Simulation summary

[PBEsol on r²SCAN geometries] orthorhombic NiSi (Pnma), Pd dissolved, chemical-potential range limited by precipitation of the pure elements or by vacancies forming spontaneously, without other compounds as competing phases (remark: not checked against measurements): equilibrium activation energy for diffusion by the interstitial mechanism, relative to its most stable site (Ni-rich limit) = 3.15 eV, equilibrium activation energy for diffusion by the interstitial mechanism, relative to its most stable site (Si-rich limit) = 4.33 eV